Simulation summary

HSE06 on r2SCAN geometries run on amorphous InGaZnO_x (In/Ga/Zn molar ratio 3/1/1), In atom (bonded to 6 O; 3.54 Å from the defect) (the higher in coupling of 2 such) at an O vacancy with one H 2.1 Å away (charge -1; as H on metal; the missing O was bonded to 1 In and 3 Zn; the metals nearest to the vacant site are Zn at 1.6 Å, Zn at 1.9 Å, In at 2.0 Å, Zn at 2.7 Å and Zn at 3.3 Å) (remark: such values missed their lab check, which had only other elements; a learned potential made the glass; it may ionize in a larger cell; metals trap two of the electrons, and in HSE06 such forms are almost never as stable as charge +1) finished: ¹¹⁵In NMR quadrupolar coupling parameter C_Q = 228 MHz
RPBE//rev-vdW-DF2 run on decomposition of surface-bound CO2 to surface-bound CO and O on Al-terminated RuAl(100) bearing a CO precoverage of 11.2 per nm², 1.07 nm² cell (remark: the layer rearranges into a higher form than its reference, and a lower one may exist; it binds differently on the clean surface) finished: coverage-induced shift of the transition-state energy from its clean-surface value, both relative to the gas phase = 2.44 eV
r2SCAN + harmonic transition-state theory run on Ni3Al (#221), P interstitial migration, on the way P takes a site of Ni and pushes that atom out, under 1 bar of P2, as if the solution stayed dilute and no compound formed (remark: not checked against measurements; run without spin, though r2SCAN would give the crystal moments; beyond the dilute limit, so only a formal value) finished: log10 permeability in atoms/(m·s) at 100 °C = 1.0
PBEsol + non-self-consistent spin-orbit coupling on rescaled r2SCAN geometries run on Pd2Si (#189), free-standing 0.9 nm thick (0001) film, 5 atomic layers, both faces Pd/Si-terminated and cut 1.75 Å above the next Pd/Si layer, 300 K, current along [11-20] (remark: not checked against measurements) finished: ballistic-limit G/W (chemical potential shift Δμ = +0.2 eV) = 4.94 G₀/nm
r2SCAN+rVV10 on rev-vdW-DF2 geometries run on clean Ta(110), ordered monolayer of the thiol C12H10S (R-SH → RS* + ½ H2, R = biphenyl-4-yl), 3.72 molecules per nm², 2 per cell (remark: this kind of calculation missed its lab check; such changes were mostly too negative; a packing with broken molecules is lower, so the layer may not last) finished: ΔΦ = -1.87 eV
r2SCAN+rVV10 run on individual Sr atom on free-standing graphene with a pore-6 defect (six atoms of one ring removed), its 6 edge atoms each decorated with a single F, where it lands, in a periodic sheet of 72 atoms finished: WF, atom side = 2.38 eV
HISS run on N2 interstitial in amorphous In-Ga oxide with a cation ratio of In:Ga = 2:1, mean over sites beside voids (remark: a learned potential made the glass; not checked against measurements; a lower hop is often missed; one hop doesn't show how mobile it is) finished: lowest single-hop diffusion barrier for N2 (q = 0) = 2.27 eV
LC-ωPBE-D3(BJ)/SMD//B3LYP-D4 run on Ge-H oxidation of GeH(GeH3)(OH)-H (Ge cluster model) by H2O2(aq), 3 further explicit waters, etchant at 1 mol/L, multistep oxidation (remark: this method missed its lab check; the change with temperature is unreliable; ωB97M-V's barriers for Ge and SiGe are far above those from measured etch rates) finished: log10 of the per-bond transition state theory rate in s⁻¹ at 80 °C in 1 M etchant = -14.6
PBEsol on HSE06 geometries run on ZnO, O-site N next to Zn-site Ag, charge +1, spin 1/2, about Cs symmetry (remark: this charge is never the stable one; the ground state is unsure) finished: total silver spin population = 0.02 electrons, total nitrogen spin population = 0.71 electrons, total oxygen spin population = 0.28 electrons, total zinc spin population = 0.00 electrons
r²SCAN run on amorphous InGaZnO_x (In/Ga/Zn molar ratio 2/3/1), O atom (bonded to 3 In and 1 Ga at 1.89 to 2.23 Å), defect-free, quenched sample 3 (remark: such values missed their lab check; a learned potential made the glass) finished: C_Q (e²qQ/h) of ¹⁷O = -2.54 MHz, EFG asymmetry parameter η = 0.37
rev-vdW-DF2 with HSE06 band edges run on rhombohedral BaTiO3 (R3m), Br on O's site, with the pure elements as reservoirs (remark: not checked against measurements) finished: ΔHf (EF = E_VBM + Eg/2) = 4.09 eV, most stable charge state with the Fermi level at midgap = 1 e
r²SCAN run on additional iridium atom in the amorphous CaMgSi2O6 matrix, charge +1, Fermi level at mid-gap, mean over cells' lowest sites (remark: not checked against measurements; a learned potential made the glass) finished: E_sol vs. bulk Ir = 3.82 eV, solution energy (atomic Ir reference) = -3.28 eV
r²SCAN run on amorphous In-Ga oxide (In:Ga = 1:5), O atom (bonded to 2 Ga; to 1 In and 2 Ga without the defect; 3.98 Å from the defect) at an O vacancy (charge +2; the missing O was bonded to 1 In and 2 Ga; nearest metals Ga at 1.9 Å, In at 2.2 Å, Ga at 2.3 Å, Ga at 3.2 Å and Ga at 3.3 Å) (remark: such values missed their lab check; a learned potential made the glass) finished: C_Q (e²qQ/h) of ¹⁷O = -5.69 MHz, EFG asymmetry parameter η = 0.39
r²SCAN run on interstitial O atom near the interface of a SiO2 layer on Si(001), 0.4 Å into the Si from interface 1, bonded to 2 Si at charge +2, bonded to 2 Si at charge -2 (remark: one site in one model; includes a wider rearrangement of the stack; the defect moves or rebonds away from this site; its depth differs with its charge; the same calculation in HSE06 missed its lab check) finished: effective U for charge state +1 = -2.37 eV
r2SCAN+rVV10//rev-vdW-DF2 run on SiH2I adsorbed on Si-terminated NbSi2(10-12) precovered with 7.8 CH3 per nm², 1.53 nm² cell (remark: the same calculation in rev-vdW-DF2 missed its lab check on clean surfaces; the surface itself rearranges; an adsorbed state may be short-lived; a bond is so stretched that an adsorbate may be little more than its pieces; may include a further rebuilding of the surface; the clean surface was searched harder than the layer) finished: adsorption energy difference from the bare surface (positive if weaker) = 1.09 eV
optB88-vdW on rev-vdW-DF2 geometries run on bare WC(0001), ending in W, ordered monolayer of the phosphonic acid C10H6F17O3P (R-PO(OH)2 → RPO3H* + ½ H2, R = 1H,1H,2H,2H-perfluorodecyl), 2.28 molecules per nm², 1 per cell (remark: not checked against measurements) finished: reaction energy per molecule relative to the uncoated surface and gas-phase molecules (negative = favorable) = -3.70 eV